Crystal & Symmetry & Case & Theory & Remark & Result \\
\hline
Mg2Ag3Hg & P-3m1 & - & DFT-PBEsol & - & average volume per atom 17.8 Å³ per atom \\
HfTiAg2 & P4mm & 1 + 1 superlattice & SCAN & doubtful: it includes the strain energy of another functional's geometry & ΔH$_{f}$ -0.08 eV atom⁻¹ \\